DFT results

isolated F adatom on Os(0001) by transition-state theory on PBEsol with r2SCAN+rVV10's prefactor (remark: the same calculation in r2SCAN+rVV10 missed its lab check on barriers) => adatom hop rate per path along the easy diffusion direction at 25 °C 1.8e+09 s⁻¹, adatom hop rate per path along the easy diffusion direction at 100 °C 8.9e+09 s⁻¹, adatom hop rate per path along the easy diffusion direction at 250 °C 5.4e+10 s⁻¹, adatom hop rate per path along the easy diffusion direction at 400 °C 1.5e+11 s⁻¹
a single Mg adatom on Rh(111) by transition-state theory on r2SCAN+rVV10 with PBEsol's prefactor (remark: this method missed its lab check on barriers; the slab's magnetism may be an artefact) => adatom hop rate per path along the easy diffusion direction at 25 °C 9.3e+10 s⁻¹
a single Si adatom on Ag(100) by transition-state theory on PBEsol with r2SCAN+rVV10's prefactor (remark: the same calculation in r2SCAN+rVV10 missed its lab check on barriers) => adatom hop rate per path along the easy diffusion direction at 25 °C 0.00026 s⁻¹, adatom hop rate per path along the easy diffusion direction at 100 °C 0.49 s⁻¹, adatom hop rate per path along the easy diffusion direction at 250 °C 2700 s⁻¹, adatom hop rate per path along the easy diffusion direction at 400 °C 320000 s⁻¹
isolated Mn atom adsorbed on graphene at +3% biaxial strain by transition-state theory on rev-vdW-DF2 with r2SCAN+rVV10's prefactor (remark: the same calculation in r2SCAN+rVV10 missed its lab check on barriers; a closer site of lower spin may have been missed) => adatom hop rate per path along the easy diffusion direction at 25 °C 1.2e+11 s⁻¹
isolated Re adatom on Fe(100) by transition-state theory on RPBE (remark: the same calculation in r2SCAN+rVV10 missed its lab check on barriers) => adatom hop rate per path along the easy diffusion direction at 25 °C 22000 s⁻¹, adatom hop rate per path along the easy diffusion direction at 100 °C 830000 s⁻¹, adatom hop rate per path along the easy diffusion direction at 250 °C 5.3e+07 s⁻¹, adatom hop rate per path along the easy diffusion direction at 400 °C 5.3e+08 s⁻¹
a single W adatom on Ta(110) with W in a quarter of its top layer by transition-state theory on RPBE with r2SCAN+rVV10's prefactor (remark: not checked against measurements; the added element's arrangement is assumed) => adatom hop rate per path along the easy diffusion direction at 25 °C 8.9e-12 s⁻¹, adatom hop rate per path along the easy diffusion direction at 100 °C 4.5e-07 s⁻¹, adatom hop rate per path along the easy diffusion direction at 250 °C 0.11 s⁻¹, adatom hop rate per path along the easy diffusion direction at 400 °C 100 s⁻¹
isolated Ni atom on a WS2 monolayer under 3% in-plane biaxial tensile strain by transition-state theory on HSE06//r2SCAN+rVV10 with r2SCAN+rVV10's prefactor (remark: the same calculation in r2SCAN+rVV10 missed its lab check on barriers) => adatom hop rate per path along the easy diffusion direction at 25 °C 0.42 s⁻¹, adatom hop rate per path along the easy diffusion direction at 100 °C 180 s⁻¹, adatom hop rate per path along the easy diffusion direction at 250 °C 170000 s⁻¹, adatom hop rate per path along the easy diffusion direction at 400 °C 7.9e+06 s⁻¹
a single Rh adatom on Au(100) by transition-state theory on RPBE with r2SCAN+rVV10's prefactor (remark: the same calculation in r2SCAN+rVV10 missed its lab check on barriers; the adatom is metastable, as it's lower once it enters or rearranges the surface; functionals disagree on its spin) => adatom hop rate per path along the easy diffusion direction at 25 °C 1.4e-06 s⁻¹, adatom hop rate per path along the easy diffusion direction at 100 °C 0.0069 s⁻¹, adatom hop rate per path along the easy diffusion direction at 250 °C 110 s⁻¹, adatom hop rate per path along the easy diffusion direction at 400 °C 25000 s⁻¹
a single S adatom on bare NiSi(010), in the setting Pnma, whose b is the shortest axis by transition-state theory on rev-vdW-DF2 with r2SCAN+rVV10's prefactor (remark: the same calculation in r2SCAN+rVV10 missed its lab check on barriers; probably depends on the cell's size; the thin slab distorts; the surface is metastable, as it has a lower form) => adatom hop rate per path along the easy diffusion direction at 25 °C 180 s⁻¹, adatom hop rate per path along the easy diffusion direction at 100 °C 24000 s⁻¹, adatom hop rate per path along the easy diffusion direction at 250 °C 6.2e+06 s⁻¹, adatom hop rate per path along the easy diffusion direction at 400 °C 1.4e+08 s⁻¹
a single Pb adatom on Ti(0001) by transition-state theory on PBEsol (remark: the same calculation in r2SCAN+rVV10 missed its lab check on barriers; the program warned about an electronic state; only a scale, as the barrier is under 3 kT) => adatom hop rate per path along the easy diffusion direction at 25 °C 6.5e+10 s⁻¹, adatom hop rate per path along the easy diffusion direction at 100 °C 8.6e+10 s⁻¹, adatom hop rate per path along the easy diffusion direction at 250 °C 1.2e+11 s⁻¹, adatom hop rate per path along the easy diffusion direction at 400 °C 1.4e+11 s⁻¹
a single Pd adatom on Zr(0001) by transition-state theory on r2SCAN+rVV10 with PBEsol's prefactor (remark: this method missed its lab check on barriers; the slab's magnetism may be an artefact) => adatom hop rate per path along the easy diffusion direction at 25 °C 8.3e+07 s⁻¹, adatom hop rate per path along the easy diffusion direction at 100 °C 6.7e+08 s⁻¹, adatom hop rate per path along the easy diffusion direction at 250 °C 7.2e+09 s⁻¹, adatom hop rate per path along the easy diffusion direction at 400 °C 2.7e+10 s⁻¹
single cobalt adatom on Cu(100) whose surface layer is a quarter Ge by transition-state theory on r2SCAN+rVV10 (remark: not checked against measurements; the adatom is metastable, as it's lower once it enters or rearranges the surface; the added element's arrangement is assumed) => adatom hop rate per path along the easy diffusion direction at 25 °C 8.1 s⁻¹, adatom hop rate per path along the easy diffusion direction at 100 °C 1900 s⁻¹, adatom hop rate per path along the easy diffusion direction at 250 °C 920000 s⁻¹, adatom hop rate per path along the easy diffusion direction at 400 °C 2.9e+07 s⁻¹
W on Ru(0001)-supported pseudomorphic bilayer Re (one adatom) by transition-state theory on PBEsol with r2SCAN+rVV10's prefactor (remark: not checked against measurements; the added element's arrangement is assumed) => adatom hop rate per path along the easy diffusion direction at 25 °C 140000 s⁻¹, adatom hop rate per path along the easy diffusion direction at 100 °C 4e+06 s⁻¹, adatom hop rate per path along the easy diffusion direction at 250 °C 1.7e+08 s⁻¹, adatom hop rate per path along the easy diffusion direction at 400 °C 1.4e+09 s⁻¹
Bi monomer on bare AlN(10-10) by transition-state theory on HSE06//r2SCAN+rVV10 with r2SCAN+rVV10's prefactor (remark: the same calculation in r2SCAN+rVV10 missed its lab check on barriers; assumes that the spin changes freely along the path) => adatom hop rate per path along the easy diffusion direction at 25 °C 51 s⁻¹, adatom hop rate per path along the easy diffusion direction at 100 °C 6500 s⁻¹, adatom hop rate per path along the easy diffusion direction at 250 °C 1.7e+06 s⁻¹, adatom hop rate per path along the easy diffusion direction at 400 °C 3.6e+07 s⁻¹
isolated F adatom on Mg(0001) by transition-state theory on RPBE with r2SCAN+rVV10's prefactor (remark: the same calculation in r2SCAN+rVV10 missed its lab check on barriers; only a scale, as the barrier is under 3 kT) => adatom hop rate per path along the easy diffusion direction at 400 °C 2e+11 s⁻¹
single Pt atom adsorbed on Al(111) at a biaxial strain of −3% by transition-state theory on RPBE with r2SCAN+rVV10's prefactor (remark: not checked against measurements; only a scale, as the barrier is under 3 kT) => adatom hop rate per path along the easy diffusion direction at 250 °C 2.1e+11 s⁻¹, adatom hop rate per path along the easy diffusion direction at 400 °C 3.6e+11 s⁻¹
isolated Sb adatom on Nb(110) by transition-state theory on r2SCAN+rVV10 (remark: this method missed its lab check on barriers) => adatom hop rate per path along the easy diffusion direction at 25 °C 760000 s⁻¹, adatom hop rate per path along the easy diffusion direction at 100 °C 1.4e+07 s⁻¹, adatom hop rate per path along the easy diffusion direction at 250 °C 4.1e+08 s⁻¹, adatom hop rate per path along the easy diffusion direction at 400 °C 2.6e+09 s⁻¹
isolated Sn adatom on Pt(100) by transition-state theory on r2SCAN+rVV10 (remark: this method missed its lab check on barriers) => adatom hop rate per path along the easy diffusion direction at 25 °C 0.0087 s⁻¹, adatom hop rate per path along the easy diffusion direction at 100 °C 7.1 s⁻¹, adatom hop rate per path along the easy diffusion direction at 250 °C 15000 s⁻¹, adatom hop rate per path along the easy diffusion direction at 400 °C 1e+06 s⁻¹
a single Ag adatom on Ir(111) under 1.5% of biaxial tension by transition-state theory on PBEsol with r2SCAN+rVV10's prefactor (remark: not checked against measurements) => adatom hop rate per path along the easy diffusion direction at 25 °C 1.1e+10 s⁻¹, adatom hop rate per path along the easy diffusion direction at 100 °C 2.9e+10 s⁻¹
one Zr adatom on a single-layer h-BN sheet by transition-state theory on HSE06//r2SCAN+rVV10 with r2SCAN+rVV10's prefactor (remark: the same calculation in r2SCAN+rVV10 missed its lab check on barriers) => adatom hop rate per path along the easy diffusion direction at 25 °C 4.7e+08 s⁻¹, adatom hop rate per path along the easy diffusion direction at 100 °C 2.7e+09 s⁻¹, adatom hop rate per path along the easy diffusion direction at 250 °C 2e+10 s⁻¹, adatom hop rate per path along the easy diffusion direction at 400 °C 6.1e+10 s⁻¹
a single H adatom on bare cubic TaN(100), distorted by transition-state theory on r2SCAN+rVV10 with rev-vdW-DF2's prefactor (remark: this method missed its lab check on barriers; the slab's magnetism may be an artefact; a soft, vacancy-free slab, unlike the real crystal) => adatom hop rate per path along the easy diffusion direction at 25 °C 41 s⁻¹, adatom hop rate per path along the easy diffusion direction at 100 °C 8400 s⁻¹, adatom hop rate per path along the easy diffusion direction at 250 °C 3.6e+06 s⁻¹, adatom hop rate per path along the easy diffusion direction at 400 °C 1.1e+08 s⁻¹
Ru monomer on monolayer MoSe2 by transition-state theory on r2SCAN+rVV10 (remark: this method missed its lab check on barriers; the prefactor is assumed, and may be tenfold off) => adatom hop rate per path along the easy diffusion direction at 25 °C 0.00034 s⁻¹, adatom hop rate per path along the easy diffusion direction at 100 °C 0.79 s⁻¹, adatom hop rate per path along the easy diffusion direction at 250 °C 5900 s⁻¹, adatom hop rate per path along the easy diffusion direction at 400 °C 880000 s⁻¹
a single Au adatom on Hf(0001) by transition-state theory on r2SCAN+rVV10 with PBEsol's prefactor (remark: this method missed its lab check on barriers; the program warned about an electronic state; the slab's magnetism may be an artefact) => adatom hop rate per path along the easy diffusion direction at 25 °C 1.5e+08 s⁻¹, adatom hop rate per path along the easy diffusion direction at 100 °C 9.2e+08 s⁻¹, adatom hop rate per path along the easy diffusion direction at 250 °C 7.5e+09 s⁻¹, adatom hop rate per path along the easy diffusion direction at 400 °C 2.4e+10 s⁻¹